crystal & system & theory & remark & transition-state destabilization relative to the clean surface, both energies referenced to the gas (positive = less stable) [eV] \\
\hline
surface reaction Mo((CH3)3CN)2Cl2(a) → Mo((CH3)3CN)Cl2(a) + (CH3)3CN(a) on Mo(110) with a preadsorbed B density of 24.0 nm⁻² & 1.75 nm² cell & optB88-vdW//rev-vdW-DF2 & the same calculation in rev-vdW-DF2 missed its lab check on clean surfaces' barriers; the barrier may be far too high, as the path may not begin at the reactant's lowest pose; the search may have missed a lower arrangement of the layer; the clean surface was searched harder than the layer & 3.76 \\
HCOOH(ads) → HCOO(ads) + H(ads) on acetylacetonate-covered Ir(111) (3.1 ligands/nm²) & 1.61 nm² cell, acac: acetylacetonate & RPBE//rev-vdW-DF2 & the layer has a lower arrangement that the search missed; counts from the reactant's rearranged layer; the top may be too high, as its layer is in a higher form than the reactant's; the search may have missed a lower arrangement of the layer; it binds differently on the clean surface; the clean surface's cell may differ in width & 1.34 \\
the reaction HCOOH* → HCOO* + H* on Ru(10-15) precovered with 2.2 tmm per nm² & 1.35 nm² cell, tmm: trimethylenemethane & r²SCAN+rVV10//rev-vdW-DF2 & the same calculation in rev-vdW-DF2 missed its lab check on clean surfaces' barriers; the layer has a lower arrangement that the search missed; the barrier may be too high, as the path starts above the reactants' lowest state; counts from the reactant's rearranged layer; the top may be too high, as its layer is in a higher form than the reactant's; the search may have missed a lower arrangement of the layer & 0.29 \\
surface step RhH(CO)4* + O* → RhH(CO)3* + CO2* on an Rh(111) slab carrying 10.2 preadsorbed O atoms per nm² & 1.57 nm² cell & optB88-vdW//rev-vdW-DF2 & the same calculation in rev-vdW-DF2 missed its lab check on clean surfaces' barriers; the barrier may be too high, as the path starts above the reactants' lowest state; the clean surface's cell may differ in width; the clean surface's value is doubtful & 3.24 \\
SiH3CH3* → SiH2CH3* + H* elementary reaction on Si-terminated IrSi ((011) facet, axes b < a < c) with an F precoverage of 5.1 per nm² & 1.57 nm² cell & optB88-vdW//rev-vdW-DF2 & the same calculation in rev-vdW-DF2 missed its lab check on clean surfaces' barriers; the clean surface's value is doubtful & -0.30 \\
Al(C2H5)3* ⟶ Al(C2H5)2* + C2H5* on Al/Ni-terminated NiAl(110) with an acetylacetonate areal density of 1.2 per nm² & 1.64 nm² cell, acac: acetylacetonate & rev-vdW-DF2 & this method missed its lab check on clean surfaces' barriers; the clean surface's cell may differ in width & 0.02 \\
surface reaction Si2H6(a) → 2 SiH3(a) on Si-terminated Mo3Si (110) precovered with 5.9 I per square nanometre & 1.35 nm² cell & optB88-vdW//rev-vdW-DF2 & the same calculation in rev-vdW-DF2 missed its lab check on clean surfaces' barriers; the layer rearranges into a higher form than its reference, and a lower one may exist; it binds differently on the clean surface; the clean surface's value is doubtful & 3.04 \\
reaction Ni(tmeda)Cl2* → NiCl2* + tmeda* on Ni/Si-terminated NiSi(111) precovered with 2.6 Si per nm² & 1.54 nm² cell, tmeda: tetramethylethylenediamine & r²SCAN+rVV10//rev-vdW-DF2 & the same calculation in rev-vdW-DF2 missed its lab check on clean surfaces' barriers; the saddle has no imaginary mode on a rigid slab; the surface itself rearranges; the clean surface's value is doubtful; DFT didn't follow the whole path; may be bound too weakly, as this method favours another spin; further bonds break past the saddle; it binds differently on the clean surface & 1.27 \\
NiCl* → Ni* + Cl* bond scission on Si-terminated NiSi2 (111) pre-covered with 15.6 Ni nm⁻² & 1.15 nm² cell & rev-vdW-DF2 & this method missed its lab check on clean surfaces' barriers; the saddle has no imaginary mode on a rigid slab; the clean surface was searched harder than the layer & 0.10 \\
the reaction Si2H6* → SiH3SiH2* + H* on Si-terminated tetragonal MoSi2(112) precovered with 1.8 C6H6 per nm² & 1.65 nm² cell & r²SCAN+rVV10//rev-vdW-DF2 & the same calculation in rev-vdW-DF2 missed its lab check on clean surfaces' barriers; DFT didn't follow the whole path; the clean surface's cell may differ in width; it binds differently on the clean surface & -0.13 \\
H loss from adsorbed SiH3N(CH3)2 to give SiH2N(CH3)2* and H* on the Co/Si termination of CoSi(100) after preadsorption of 8.5 Cl atoms nm⁻² & 1.17 nm² cell & r²SCAN+rVV10//rev-vdW-DF2 & the same calculation in rev-vdW-DF2 missed its lab check on clean surfaces' barriers; the surface itself rearranges; the energy of spin polarization is rev-vdW-DF2's; the layer rearranges into a higher form than its reference, and a lower one may exist; the slab's lower magnetic state isn't used; it binds differently on the clean surface & 2.46 \\
reaction Cu(dmap)2* → Cu(dmap)* + dmap* on Al-terminated θ-CuAl2(001) precovered with 15.9 Al per nm² & 1.83 nm² cell, dmap: 1-dimethylamino-2-propoxide & rev-vdW-DF2 & this method missed its lab check on clean surfaces' barriers; the surface itself rearranges; the clean surface was searched harder than the layer; it binds differently on the clean surface; the clean surface's value is doubtful & 0.38 \\
Cl loss from adsorbed AlCl3 to give AlCl2* and Cl* on the Al/Rh termination of RhAl(110) after preadsorption of 11.9 F atoms nm⁻² & 1.01 nm² cell & rev-vdW-DF2 & this method missed its lab check on clean surfaces' barriers; the surface itself rearranges; counts from the reactant's rearranged layer; may include a further rebuilding of the surface; it binds differently on the clean surface & 0.34 \\